Computed values

Crystal; Space group; System; Method; Remark; Result
Ta3Mo5; Im-3m; neutral Mo vacancy (next to 8 Mo), 32-atom cell; DFT-r2SCAN; -; DOS within ~0.4 eV of E_F 0.680 states/eV per atom
MnGe₄Se₅; I4, No. 79; (1 1 0)-oriented surface, slab thickness = 12.3 Å; PBEsol+DMFT; -; "long-time d-shell moment in the paramagnet (maximum over sites) 4.766 Bohr magnetons; maximum instantaneous local moment of a d shell 4.791 Bohr magnetons"
ordered Cs₀.₇₅Rb₀.₂₅AuO; Imm2, No. 44; -; DFT-HSE06; -; mean interatomic distance between cesium and its 4 nearest neighbouring atoms 3.070 Å
BePb3S4; P-43m; -; SCAN; -; V/N 28.5 A^3/atom
Li2PdBr6; P-31m; sheet, 1 layer; DFT-r2SCAN; doubtful: it includes the strain energy of another functional's geometry; formation energy from the elements -1.07 eV atom⁻¹
rocksalt gallium monotelluride; Fm3̄m, No. 225; -; DFT (LDA); -; DOS within ~0.4 eV of E_F 0.394 states/eV per atom
Mg₂GaHg₅Te₈ (magnesium gallium mercury telluride); I4̄2m, No. 121; pair in the far arrangement; MS-PBEl; doubtful: it includes the strain energy of another functional's geometry; binding energy E_b of the defect pair (negative for attraction) 0.560 eV
Li₃RuO₄ (lithium ruthenium oxide); P2/c, No. 13; -; r2SCAN+D3(BJ); -; largest atomic spin magnetic moment 1.627 Bohr magnetons